Calculations on the aqueous conversion of [MoO(C5H7O2)(OH)2(H2O)] (distorted octahedral, doublet, ligand bound by 2 carbonyl O) to [MoO(C5H7O2)(OH)2] (square pyramidal, doublet, ligand bound by 2 carbonyl O) (balanced by liquid water; ligand, in any protonation state: acetylacetonate) with r²SCAN-D4/SMD//B3LYP-D4 with no outer waters (remark: not checked against measurements) yield a standard Gibbs energy change at 25 °C of -3.4 kJ/mol. With LC-ωPBE + transition-state theory with a kT/h prefactor, we obtain for a Si dangling bond (backed by two Si and one Ge, a centre of the Pb family) near the interface of SiO2 on strained Si0.5Ge0.5(001), lattice-matched in-plane to Si (0.9 Å into the Si0.5Ge0.5 from interface 1, total charge 0, reaction: Si• + H2O → Si-OH + H) (remark: one path at one site in one model; the bonds that change differ from those named; the released atom ends up bonded, not free; may include a change elsewhere in the stack; not checked against measurements) a log10 of the backward rate constant in s⁻¹, including ZPE correction, at 125 °C of -3.1 and a log10 of the backward rate constant in s⁻¹, including ZPE correction, at 400 °C of 3.6. With r2SCAN, we obtain for an In atom (neighbours O at 2.07, 2.09, 2.12, 2.13 and 2.16 Å; nearest metal In at 3.16 Å; 5.01 Å from the defect) at an O vacancy holding one H (charge 0; as H on metal; the missing O was bonded to 2 Ga and 1 Zn; nearest metals Ga at 2.0 Å, Zn at 2.0 Å, Ga at 2.1 Å, Ga at 3.4 Å and Zn at 3.9 Å) in amorphous multicomponent oxide with In, Ga and Zn cations in a mole ratio of 1:3:2 (remark: not checked against measurements; a learned potential made the glass; this method's Ga and In couplings were 30 to 70% too small in two measured radicals; the isotropic part lacks core polarization; this form is never the stable one in HSE06) a ¹¹⁵In Fermi contact hyperfine coupling of 187 MHz, a weakest principal hyperfine coupling to the indium-115 nucleus of 182 MHz, a middle eigenvalue of the In-115 hyperfine matrix (ordered by magnitude) of 183 MHz and a principal hyperfine parameter Aii of ¹¹⁵In (largest in magnitude) of 195 MHz. With DD-PBE0 on HSE06 geometries, we obtain for Ga on Hf's site next to W on Hf's site in HfZrO4 (Pc) (polar orthorhombic phase, Hf and Zr in alternate (001) planes, charge -1, spin 1, about C1 symmetry, nucleus: Zr with 7 O at 2.02 to 2.31 Å, 3.41 Å from the atom with the most spin) (remark: hardly checked against measurements for such a metal; the isotropic part is numerically unsure by about 3 MHz; the isotropic part lacks core polarization) an isotropic ⁹¹Zr HFCC of -5.69 MHz.